Simulation summary

Task: estimate the r²SCAN+rVV10 result for an unsupported 6-cation-layer HfO₂ (001) slab cleaved from the tetragonal P42/nmc phase (Miller indices refer to a 3.6 × 3.6 × 5.2 Å cell, 1 O per 25 Å² cell on each surface replaced by 2 Cl each) (remark: not checked against measurements; it may have no barrier to the lower form; only metastable).
Answer: effective coordination number (ECN) in cation layer 1 from the surface, top and bottom averaged 6.0, effective coordination number (ECN) in cation layer 2 from the surface, top and bottom averaged 7.1 and effective coordination number (ECN) in cation layer 3 from the surface, top and bottom averaged 7.1